Calculated properties

Formula	Space group	Case	Functional	Remark	Result
Cu(111) with 9.1 nm⁻² of Cl added to the clean surface	-	one impact of a neutral 15 eV Ar atom, incident along the normal, aimed at a point 0.1 Å from the highest atom, which is Cl, on a line that passes 0.11 Å from Cl 1.6 Å above the top and 1.10 Å from Cu 0.4 Å below the top, slab at 0 K	r2SCAN molecular dynamics	the adsorbed layer starts crowded, so much of this may come from its strain's release; one trajectory, not a mean	kinetic energy of the remaining atoms at the end of the simulation (543 fs) 3.10 eV; potential-energy increase ΔEp in the final frame, at 543 fs 3.46 eV; accumulated damping loss E_damp to the surrounding solid at the last time step (t = 543 fs) 7.65 eV
gaseous GaH2(NHtBu)	-	name: (tert-butylamido)dihydridogallium	G0W0@ωB97X-D3(BJ)//ωB97X-D3(BJ)	-	binding energy of occupied level 1 counted down from the HOMO, degenerate levels counted once 8.9 eV
amorphous SiO2 with 4.1 OH per nm²	-	band of the umbrella of CH3 bonded to N (one mode per cell) at the reacting site after the step (O)2Hf(NEtMe)2* + H2O → (O)2Hf(NEtMe)(OH)* + HNEtMe (earlier: Hf(NEtMe)4 binds at O-H and loses NEtMe as HNEtMe, then the grafted group loses NEtMe as HNEtMe to another O-H), 1.5 nm² cell	r2SCAN+rVV10	not checked against measurements; one small patch, and a learned potential made the glass; the product may have lower forms	IR intensity per cell with the field normal to the surface 0.1 km/mol
one-layer AgGaP₂Se₆ sheet adopting the CuInP₂S₆ structure	-	structure relaxed starting from a polar configuration	r2SCAN+rVV10	not checked against measurements; it has no polar well	thickness measured from the bottom atomic plane to the top atomic plane 3.43 Å; electrostatic potential step ΔV (upper minus lower vacuum) 0.000 V
Al(C₂H₅)₃ on NiAl(110) (Al/Ni termination) precovered by 1-dimethylamino-2-propoxide at 2.4 per nm²	-	1.64 nm² cell, dmap: 1-dimethylamino-2-propoxide	rev-vdW-DF2	this method missed its lab check on clean surfaces; it may split as it lands; the layer has a lower arrangement that the search missed; the clean surface's cell may differ in width; it binds differently on the clean surface	change in adsorption energy relative to the clean surface (positive = weaker binding) 0.65 eV
the gas-phase reaction MoO2(acac)2 + C6H5OH → MoO(OC6H5)(acac)2(OH)	-	second reactant: a molecular model of a phenolic hydroxyl; surface modeled: an oxidised carbon mask, or a resist; acac: acetylacetonate	transition-state theory with Eckart tunneling on ωB97M-V//ωB97X-D3(BJ)	not checked against measurements	high-pressure-limit log₁₀(reaction efficiency per collision) at 100 °C -19.3; high-pressure-limit log₁₀(reaction efficiency per collision) at 200 °C -16.9; high-pressure-limit log₁₀(reaction efficiency per collision) at 300 °C -15.3; high-pressure-limit log₁₀(reaction efficiency per collision) at 400 °C -14.2
elementary step Hf(CH₃)* → Hf(CH₂)* + H* at the Hf/N-terminated (100) surface of HfN	-	-	harmonic transition-state theory on optB88-vdW//rev-vdW-DF2	the same calculation in rev-vdW-DF2 missed its lab check on barriers; the barrier may be too low, as DFT didn't follow the whole path	base-10 logarithm of the forward reaction rate constant in s⁻¹ at 200 °C 7.5; base-10 logarithm of the forward reaction rate constant in s⁻¹ at 300 °C 8.4; base-10 logarithm of the forward reaction rate constant in s⁻¹ at 400 °C 9.0; log10(k_rev/s⁻¹) at 300 °C, per site at unit coverages 4.8
shorted parallel-plate capacitor made of (0001)-oriented WZ Zn₀.₆₇Mg₀.₃₃O and (111)-oriented, silicon-terminated NiSi₂ electrodes	-	t = 8 cation planes, chain-ordered alloy with zigzag chains of the less abundant cation, fluorite NiSi₂ lattice-matched to the film by strain, abrupt single-domain model	r2SCAN+rVV10	this method missed its lab check; carriers spilled into the film in r2SCAN+rVV10, so barriers and fields reflect a pinned band edge, not the interface; includes any change in the interface's bonding	Φn(P away from electrode) − Φn(P toward electrode) 0.00 eV; effective charge-screening length l_eff 0.000 Å
amorphous In-Ga mixed oxide with a molar In-to-Ga ratio of 1:5	-	Ga atom (bonded to 4 O at 1.78 to 1.95 Å), melt-quench model no. 6, without defects	HSE06 on r2SCAN geometries	such values missed their lab check; a learned potential made the glass	NQCC C_Q for Ga-71 22.1 MHz
IrO2	P42/mnm	rutile-type structure, in shear on (010) along [001], other stresses relaxed	r2SCAN	run without spin, though a magnetic state lies lower at the highest stress	lowest phonon frequency at 38.5% shear strain (small-supercell wavevectors, translational modes excluded, negative if imaginary) 2.38 THz
Si-H bond oxidation by aqueous peracetic acid (Si cluster model SiH₂(SiH₃)-H)	-	oxidation by a one-step mechanism, 1 mol dm⁻³ etchant, 3 explicit water molecules added	LC-ωPBE-D3(BJ)/SMD//B3LYP-D4	this method missed its lab check	Gibbs free energy barrier at 25 °C (largest rise from the reactants or any preceding minimum) 159.8 kJ/mol; log10 of the Eyring rate constant per bond (s⁻¹) at 25 °C and 1 M etchant -15.2
a-InGaZnO (In:Ga:Zn = 3:2:1)	-	O atom (bonded to 3 Ga; 2.62 Å from the defect) at an O vacancy holding two H (charge 0; as two H on metals; the missing O was bonded to 2 In and 1 Ga; nearest metals Ga at 2.0 Å, In at 2.0 Å, In at 2.2 Å, Ga at 3.2 Å and Ga at 3.4 Å)	LAK on r2SCAN geometries	such values missed their lab check; a learned potential made the glass	¹⁷O quadrupolar coupling constant C_Q 4.05 MHz
interstitial oxygen near the interface between amorphous ZrO₂ and the underlying amorphous Al₂O₃	-	site in a-Al₂O₃ at 5.1 Å from interface no. 2, bound to 2 O in the +2 state and to 3 Al in the -2 state	HSE06	one site in one model; a metastable level; the defect moves or rebonds away from this site; this method missed its lab check; includes rebonding	ΔQ (0/-1) 6.1 amu^½ Å
wurtzite GaN	P63mc	F on N's site next to In on Ga's site, charge +1, spin 1/2, about Cs symmetry, nucleus: Ga with 4 N at 1.93 to 1.95 Å, 3.26 Å from the atom with the most spin, mean of 2 alike	HSE06	this charge is never the stable one; the isotropic part lacks core polarization	smallest-magnitude principal value of the ⁶⁹Ga hyperfine tensor 30.0 MHz; ⁶⁹Ga A-tensor eigenvalue of intermediate magnitude 30.6 MHz; ⁶⁹Ga principal hyperfine coupling constant (largest in magnitude) 36.7 MHz
amorphous Ga-Zn mixed oxide with a molar Ga-to-Zn ratio of 2:1	-	O atom (bonded to 2 Ga and 1 Zn at 1.80 to 1.98 Å), melt-quench model no. 6, without defects	r2SCAN	such values missed their lab check; a learned potential made the glass	¹⁷O quadrupolar coupling constant C_Q 5.23 MHz; electric field gradient asymmetry parameter 0.82
gas-phase dissociative ionization e⁻ + TiCl3(hmds) → TiCl2(hmds) + Cl⁺ + 2 e⁻	-	hmds: bis(trimethylsilyl)amido	ωB97M-V//ωB97X-D3(BJ)	not checked against measurements	thermochemical threshold at 0 K 16.74 eV